First-principles data

We ran r²SCAN on tetragonal Bi4Ti3O12 (at 7.5 GPa) and found that its calculated energy gap is 2.28 eV. As measured, Bi4Ti3O12 (phase not stated) at ambient pressure has a band gap of 2.9 eV (photocatalyst sample).

When InGa4Al2Sb7 (R3m) (-4.5% biaxial strain in the (0001) plane, other dimensions held) is calculated with r²SCAN, the calculated minimum direct band gap is 0.542 eV.

When L10 CoNi (started as Cmmm) is calculated with LAK, the net magnetization is 1.29 μB per atom. Experiment gives CoNi (Fm-3m) a saturation moment per atom of 1.2 μB (extrapolated to 0 K and infinite field, magnetic induction).

When CoNiCl6 (P-31m) (+3% uniaxial strain along [0001]) is calculated with rev-vdW-DF2, the net magnetization is 0.12 μB per atom.

When Ba5Mg (C2/m) is calculated with PBEsol, the mean atomic volume is 51.5 Å³ per atom.

When t-ZrO2 (+1.5% shear strain between [100] and [001]) is calculated with HSE06, the calculated energy gap is 5.74 eV. When unstrained ZrO2 (tetragonal, P42/nmc) is measured, the band gap is 5.8 eV.

When CuMoO4 (C2/c) is calculated with r²SCAN (remark: doubtful: it includes the strain energy of another functional's geometry), the heat of formation is -1.59 eV/atom. In experiments on CuMoO4 (P-1), the formation enthalpy is -225 kcal/mol, or -1.63 eV/atom (298 K).

We ran PBEsol on In3Al2P3Sb2 (Imm2) (-0.5% uniaxial strain along [100]) and found that its calculated minimum direct band gap is 0.476 eV.

We ran r²SCAN on Ag3Pd3InSb (Imm2) (+1.2% biaxial strain in the (010) plane) and found that its cell length a is 4.847 angstrom, its b is 4.738 angstrom, its cell length c is 12.38 angstrom, its density is 10.27 g/cm^3, its average nearest-neighbor distance ⟨dNN⟩ is 2.773 angstrom and its smallest first-neighbour distance of palladium is 2.730 angstrom.

When Zr2RuPt3Si4 (P-4m2) (at 20 GPa) is calculated with r²SCAN, the cell length a is 3.805 angstrom, the cell length c is 10.17 angstrom, the density is 11.06 g/cm^3, the average nearest-neighbor distance ⟨dNN⟩ is 2.429 angstrom, the smallest first-neighbour distance of zirconium is 2.845 angstrom and the longest Zr–neighbour distance in the first coordination sphere is 3.016 angstrom.

When Sc3InGa2N6 (Amm2) is calculated with r²SCAN, the mean atomic volume is 11.1 Å³ per atom.

We ran PBEsol+DMFT on FeAl (Pm-3m) (+2% uniaxial strain along [110]) and found that its largest screened d-shell local moment in the paramagnetic phase is 0.613 μB, its largest unscreened (instantaneous) d-shell local moment is 1.741 μB and its quasi-particle mass in units of the bare band mass is 1.769.